HSE run on U2PaK2Se6 (C2/m) finished: computed direct band gap = 0.96 eV
r2SCAN+rVV10 run on AlTeS3 (P21/c) finished: volume per atom = 25 Å3/atom
r2SCAN+rVV10 run on ordered Sr1.5Ca0.5N (C2/m) finished: principal component of the electric field gradient at the calcium site = 2.32 ×10²¹ V/m², quadrupole asymmetry parameter for calcium = 0.20, Ca quadrupolar coupling magnitude = 2.29 MHz, highest zero-field quadrupole resonance frequency of the Ca nuclei = 0.488 MHz
r2SCAN + spin-orbit coupling run on ordered Ge0.5Si0.5 (P-3m1) finished: spin-splitting energy ΔE (VB) = 0.00 meV, linear-in-k valence-band spin-splitting parameter = 0.00 eV Å, CB spin splitting = 0.00 meV, linear spin-splitting coefficient of the conduction band = 0.00 eV Å
r²SCAN run on SnZrAu2 (P4/mmm) finished: principal component of the electric field gradient at the zirconium site = -0.77 ×10²¹ V/m², quadrupole asymmetry parameter for zirconium = 0.00, Zr quadrupolar coupling magnitude = 3.27 MHz, highest zero-field quadrupole resonance frequency of the Zr nuclei = 0.981 MHz, principal component of the electric field gradient at the tin site = 26.7 ×10²¹ V/m², quadrupole asymmetry parameter for tin = 0.00
r²SCAN run on Al5ZnNi4 (P4/mmm) finished: volume per atom = 12 Å3/atom
r²SCAN run on SnNiCuS4 (Imma) finished: enthalpy of formation = -0.5 eV atom⁻¹
r²SCAN run on Mg2Pd5Si3 (Cmc21) finished: closest Pd–Si contact distance = 2.37 Å, closest Mg–Si contact distance = 2.67 Å, closest Mg–Pd contact distance = 2.76 Å
r²SCAN run on AuAgMg2 (P4/mmm) finished: closest Mg–Ag contact distance = 2.84 Å, closest Mg–Au contact distance = 2.84 Å
r2SCAN+rVV10 run on K3RbCs2Br6 (C2/m) finished: enthalpy of formation = -2.0 eV atom⁻¹
r2SCAN+rVV10 run on PbRbCsBr4 (I4mm) finished: closest Pb–Br contact distance = 2.92 Å, closest Rb–Br contact distance = 3.36 Å, closest Cs–Br contact distance = 3.46 Å
r²SCAN run on CuSi (Pnma) finished: C_abs/V of a small sphere in water (400–700 nm) = 7.5 μm²/μm³, C_abs/V of a small sphere in water (700–1350 nm) = 3.1 μm²/μm³
r²SCAN run on MnFe (P4/mmm) finished: unscreened plasma frequency = 3.82 eV, rms electron group velocity at E_F = 4.16 ×10⁵ m/s, ρλ = 15.2 ×10⁻¹⁶ Ω m², smallest intraband plasma frequency = 3.20 eV, maximum plasma frequency = 4.10 eV, best-axis ρλ = 13.5 ×10⁻¹⁶ Ω m²
r²SCAN run on Sc5La (Cm) finished: magnetic moment = 0.0 Bohr magnetons per atom
r²SCAN run on InY2Ca (P4/mmm) finished: CIELAB lightness L* = 75, color coordinate a* = 6, b* coordinate in CIELAB colour space = 5, metric chroma C*_ab = 8
r²SCAN run on PdCa2P3 (P21/c) finished: mean atoms-in-molecules (AIM) charge on Ca = 1.45 e, mean atoms-in-molecules (AIM) charge on Pd = -0.61 e, mean atoms-in-molecules (AIM) charge on P = -0.76 e
r²SCAN run on YCuGa5 (P4/mmm) finished: elastic shear modulus = 35.8 GPa, Young's modulus E = 93.3 GPa, negative ratio of transverse to axial strain = 0.30, mass per unit volume = 6.65 g/cm^3, bulk modulus = 79.1 GPa, A_U = 0.27
r2SCAN+rVV10 run on Tb2SmCs3Te6 (C2/m) finished: volume per atom = 39 Å3/atom
r²SCAN run on benitoite-type CdKP3O9 finished: mean atoms-in-molecules (AIM) charge on K = 0.90 e, mean atoms-in-molecules (AIM) charge on Cd = 1.50 e, mean atoms-in-molecules (AIM) charge on P = 3.88 e, mean atoms-in-molecules (AIM) charge on O = -1.56 e
r²SCAN run on BaRuAl3 (Pm-3m) finished: Ba 5d projected DOS at the Fermi level (states/eV per Ba atom) = 0.80, Ru 4d projected DOS at the Fermi level (states/eV per Ru atom) = 0.46, Al 3p projected DOS at the Fermi level (states/eV per Al atom) = 0.18
r²SCAN run on Ca3Si5 (P-62m) finished: elastic shear modulus = 41.8 GPa, Young's modulus E = 99.5 GPa, negative ratio of transverse to axial strain = 0.19, mass per unit volume = 2.42 g/cm^3, bulk modulus = 53.4 GPa, A_U = 0.06
r2SCAN shifted to the HSE06 gap run on Na2CoS2 (Ibam) finished: photon energy at which the direct absorption coefficient reaches 1 μm⁻¹ = 3.46 eV, computed E_onset − E_g = 0.25 eV, photon energy at which the direct absorption coefficient reaches 10 μm⁻¹ = 3.48 eV, direct absorption coefficient at 589 nm = 0.00 per μm, ideal PCE at 0.5 μm absorber thickness (direct transitions only) = 1.3 %
r²SCAN run on La2Sc2Mg15 (R-3m) finished: enthalpy of formation = -0.1 eV atom⁻¹
r2SCAN+rVV10 run on CsCl-type RbCl finished: computed direct band gap = 5.94 eV; vs experimental value: RbCl (NaCl type, Fm-3m): band gap 8.2 eV